We ran DFT (PBEsol) on MgIr2Ga intermetallic in P4/mmm, no. 123 ((100) biaxial strain, ε = +1.5%) and found that its density of states within about 0.2 eV of the Fermi level is 0.308 states/eV per atom, its mean Fermi velocity is 8.012 10⁵ m/s, its energy relative to the unstrained cell is 7.091 meV/atom and its mean in-plane stress, positive in tension is 5.311 GPa.
We ran DD-RSH-CAM on Rb2ZnGeTe4 in I-42m and found that its computed smallest direct gap is 2.039 eV.